A substitutional lead impurity at the tin site (11-fold site) in SrSn4 in #15 (1 out of 24) was studied in HISS, where its N(E) within ~0.4 eV of E_F equals 0.393 states/eV per atom.

A substitutional selenium impurity at the niobium site in Ba3SrNb2O9 in #164 (1 out of 4) was studied in DFT-r2SCAN, where its net spin magnetization integrated over the cell equals 1 μB and its largest on-site spin moment equals 0.178 μB.

Within HISS, a (101)-oriented film of Ag6Al (t_film ≈ 9 Å, surface ∥ parent {771}_cubic, outermost Ag → Au) is found to have a calculated band gap of 0.00 eV.

The (010) facet of MgBe2Se3 in #9 (film 17.3 angstroms in thickness) was studied in revTPSS, where its EA equals 3.06 eV.